First-principles data

cobalt disilicide (Fm-3m), suspended (111)-oriented film, 1.84 nm in thickness,, 18 atomic layers, Si termination top and bottom, bulk-truncated d_12(Si–Co) = 0.77 Å
functional: RPBE on rescaled r2SCAN geometries
remark: not checked against measurements
per-atom excess energy E_exc vs. bulk (0 K): 0.117 eV atom⁻¹
surface excess energy based on nominal area at 0 K: 1.35 J/m2

NiAl (Pm-3m), free-standing 1.27 nm diameter [111] nanowire, 54 atoms per repeat, as Al27Ni27
functional: PBEsol on rescaled r2SCAN geometries
remark: not checked against measurements
per-atom excess energy E_exc vs. bulk (0 K): 0.475 eV atom⁻¹
surface excess energy based on nominal area at 0 K: 2.07 J/m2

copper (Fm-3m), suspended (110)-oriented film, 1.77 nm in thickness,, 14-layer slab
functional: RPBE on rescaled r2SCAN geometries
remark: not checked against measurements
per-atom excess energy E_exc vs. bulk (0 K): 0.110 eV atom⁻¹
surface excess energy based on nominal area at 0 K: 1.29 J/m2

RuAl (Pm-3m), free-standing 1.04 nm thick (100) film, 7 atomic layers, both faces Al-terminated
functional: PBEsol on rescaled r2SCAN geometries
remark: not checked against measurements
excess energy with respect to bulk at 0 K with metallic aluminum as the reference for surplus atoms: 0.133 eV atom⁻¹
excess energy per unit nominal surface area at 0 K with metallic aluminum as the reference for surplus atoms: 0.84 J/m2

Mo3Si (Pm-3n), free-standing 0.42 nm diameter [111] nanowire, 8 atoms per repeat, as Mo6Si2
functional: r2SCAN
remark: not checked against measurements; partly reconstructed from the ideal cut
per-atom excess energy E_exc vs. bulk (0 K): 2.424 eV atom⁻¹
surface excess energy based on nominal area at 0 K: 2.79 J/m2

molybdenum (Im-3m), suspended (111)-oriented film, 0.91 nm in thickness,, 10-layer slab
functional: RPBE on rescaled r2SCAN geometries
remark: not checked against measurements
per-atom excess energy E_exc vs. bulk (0 K): 0.618 eV atom⁻¹
surface excess energy based on nominal area at 0 K: 2.84 J/m2

Co (P63/mmc), free-standing 0.99 nm thick (0001) film, 5 atomic layers
functional: PBEsol
remark: not checked against measurements
per-atom excess energy E_exc vs. bulk (0 K): 0.331 eV atom⁻¹
surface excess energy based on nominal area at 0 K: 2.54 J/m2

NiSi2 (Fm-3m), free-standing 0.93 nm thick (111) film, 9 atomic layers, both faces Si-terminated and cut 0.78 Å above the next Ni layer
functional: PBEsol on rescaled r2SCAN geometries
remark: not checked against measurements
per-atom excess energy E_exc vs. bulk (0 K): 0.212 eV atom⁻¹
surface excess energy based on nominal area at 0 K: 1.21 J/m2

ruthenium (P6_3/mmc), suspended (0001)-oriented film, 2.99 nm in thickness,, 14-layer slab
functional: PBEsol on rescaled r2SCAN geometries
remark: not checked against measurements
per-atom excess energy E_exc vs. bulk (0 K): 0.170 eV atom⁻¹
surface excess energy based on nominal area at 0 K: 3.04 J/m2

scandium trialuminide (Pm-3m), freestanding 0.55-nm-diameter nanowire oriented along the [110] direction, wire stoichiometry Al6Sc2, 8 atoms in the 1D unit cell
functional: PBEsol on rescaled r2SCAN geometries
remark: not checked against measurements
per-atom excess energy E_exc vs. bulk (0 K): 1.209 eV atom⁻¹
surface excess energy based on nominal area at 0 K: 1.57 J/m2

tungsten disilicide (I4/mmm), suspended (110)-oriented film, 2.27 nm in thickness,, 10-layer slab
functional: RPBE on rescaled r2SCAN geometries
remark: not checked against measurements
per-atom excess energy E_exc vs. bulk (0 K): 0.160 eV atom⁻¹
surface excess energy based on nominal area at 0 K: 2.13 J/m2

osmium (P6_3/mmc), suspended (10-10)-oriented film, 3.09 nm in thickness,, 26-atomic-layer slab, Os-terminated on both sides with an unrelaxed first interlayer spacing of 0.79 Å
functional: PBEsol on rescaled r2SCAN geometries
remark: not checked against measurements
per-atom excess energy E_exc vs. bulk (0 K): 0.217 eV atom⁻¹
surface excess energy based on nominal area at 0 K: 3.85 J/m2